First-principles data

compound & case & method & remark & H − H(separated reactants) at 298 K [kJ/mol] \\
\hline
the reactant complex of the gas-phase abstraction CuCl + CH3 → Cu + CH3Cl & doublet & PW6B95-D3(BJ)//ωB97X-D3(BJ) & not checked against measurements & -118.8 \\
intermediate of the gas-phase oxidative addition Rh(acac)(CO) + SiH2Cl2 → Rh(SiH2Cl)(acac)Cl(CO) & singlet, with both the old and the new bonds; acac: acetylacetonate & PW6B95-D3(BJ)//ωB97X-D3(BJ) & not checked against measurements & -90.0 \\